Simulation summary

crystal & space group & case & theory & remark & result \\
\hline
C & Fd-3m & substitutional Gd & r²SCAN with HSE06 band edges & - & N$_{unpaired}$ (excluding 4f, q = +2) 1; N$_{unpaired}$ (excluding 4f, q = 0) 1; N$_{unpaired}$ (excluding 4f, q = -1) 0.00 \\
alpha-SrSiO$_3$ & - & substitutional Tm on the Sr site, Wyckoff position 8f (0.09, 0.24, 0.5) & r²SCAN with HSE06 band edges & further charges may be stable & N$_{unpaired}$ (excluding 4f, q = +1) 0.00; N$_{unpaired}$ (excluding 4f, q = 0) 1 \\
PbFCl-type NdSF & - & substitutional Mg on the Nd site & r²SCAN with HSE06 band edges & further charges may be stable & N$_{unpaired}$ (excluding 4f, q = 0) 1; N$_{unpaired}$ (excluding 4f, q = -1) 0.00 \\
B3 MgTe & - & substitutional Pr on the Mg site & r²SCAN+rVV10 with HSE06 band edges & further charges may be stable & N$_{unpaired}$ (excluding 4f, q = +1) 0.00; N$_{unpaired}$ (excluding 4f, q = 0) 1 \\
SrThBr$_6$ & Pmma & substitutional Tm on the Th site & r²SCAN+rVV10 with HSE06 band edges & further charges may be stable & N$_{unpaired}$ (excluding 4f, q = 0) 1; N$_{unpaired}$ (excluding 4f, q = -1) 0.00 \\
Rb$_2$TbScTe$_4$ & P2/m & Rb-on-Tb antisite defect & r²SCAN+rVV10 with HSE06 band edges & further charges may be stable & N$_{unpaired}$ (excluding 4f, q = -1) 1; N$_{unpaired}$ (excluding 4f, q = -2) 0.00 \\
HfI$_4$ & C2/c & substitutional Ho on the Hf site & r²SCAN+rVV10 with HSE06 band edges & further charges may be stable & N$_{unpaired}$ (excluding 4f, q = 0) 1; N$_{unpaired}$ (excluding 4f, q = -1) 0.00 \\
ordered Ga$_{0.25}$Al$_{0.75}$N & Pmn2$_1$ & substitutional Ho on the Ga site & r²SCAN with HSE06 band edges & - & N$_{unpaired}$ (excluding 4f, q = +1) 1; N$_{unpaired}$ (excluding 4f, q = 0) 0.00 \\